formula & space group & theory & result \\
\hline
AuLaSb & No. 194 & r²SCAN+rVV10 & interband ε2 (0.5 eV) 12; interband ε2 (0.75 eV) 10; interband ε2 (1 eV) 19; interband ε2 (1.25 eV) 21; interband ε2 (1.5 eV) 24; interband ε2 (2 eV) 21 \\
Ti3Ir2Ga3 & P-62m & r²SCAN & interband ε2 (0.5 eV) 64; interband ε2 (0.75 eV) 65; interband ε2 (1 eV) 61; interband ε2 (1.25 eV) 43; interband ε2 (1.5 eV) 33; interband ε2 (2 eV) 30 \\
Ag6P5Sr2 & No. 139 & r²SCAN & interband ε2 (0.5 eV) 13; interband ε2 (0.75 eV) 6.5; interband ε2 (1 eV) 8.2; interband ε2 (1.25 eV) 12; interband ε2 (1.5 eV) 11; interband ε2 (2 eV) 8.3 \\
SrAu6Al & P4/mmm & r²SCAN & interband ε2 (3 eV) 6.3; interband ε2 (5 eV) 4.3 \\
AlMgZn11 & No. 12 & r²SCAN & interband ε2 (0.5 eV) 165; interband ε2 (0.75 eV) 129; interband ε2 (1 eV) 88; interband ε2 (1.25 eV) 66; interband ε2 (1.5 eV) 53; interband ε2 (2 eV) 31 \\
Ca3Pd2Sb4 & No. 12 & r²SCAN+rVV10 & interband ε2 (3 eV) 11; interband ε2 (5 eV) 7.7 \\
Bi3C2Y6 & No. 139 & r²SCAN+rVV10 & interband ε2 (3 eV) 13; interband ε2 (5 eV) 9.6 \\
CuLa2Pt3Sb4 & No. 115 & r²SCAN & interband ε2 (3 eV) 12; interband ε2 (5 eV) 7.8 \\
AgAu7 & No. 225 & r²SCAN & interband ε2 (0.5 eV) 16; interband ε2 (0.75 eV) 4.2; interband ε2 (1 eV) 1.8; interband ε2 (1.25 eV) 0.92; interband ε2 (1.5 eV) 0.53; interband ε2 (2 eV) 0.53 \\
Ba3Bi3Sn2 & No. 12 & r²SCAN+rVV10 & interband ε2 (0.5 eV) 16; interband ε2 (0.75 eV) 19; interband ε2 (1 eV) 19; interband ε2 (1.25 eV) 20; interband ε2 (1.5 eV) 14; interband ε2 (2 eV) 16 \\
NiRu6Ta5 & No. 71 & r²SCAN & interband ε2 (3 eV) 31; interband ε2 (5 eV) 16 \\
Bi2GeZr5 & No. 55 & r²SCAN & interband ε2 (0.5 eV) 47; interband ε2 (0.75 eV) 40; interband ε2 (1 eV) 35; interband ε2 (1.25 eV) 29; interband ε2 (1.5 eV) 23; interband ε2 (2 eV) 19 \\
GaNi2Y2 & No. 65 & r²SCAN & interband ε2 (0.5 eV) 64; interband ε2 (0.75 eV) 41; interband ε2 (1 eV) 29; interband ε2 (1.25 eV) 24; interband ε2 (1.5 eV) 23; interband ε2 (2 eV) 17 \\
AsCNb2 MAX phase & No. 194 & r²SCAN & interband ε2 (3 eV) 15; interband ε2 (5 eV) 11 \\
Cu2PPd2 & No. 37 & r²SCAN & interband ε2 (0.5 eV) 45; interband ε2 (0.75 eV) 40; interband ε2 (1 eV) 28; interband ε2 (1.25 eV) 21; interband ε2 (1.5 eV) 14; interband ε2 (2 eV) 18 \\
ZrOsGe & P-62m & r²SCAN & interband ε2 (3 eV) 21; interband ε2 (5 eV) 10 \\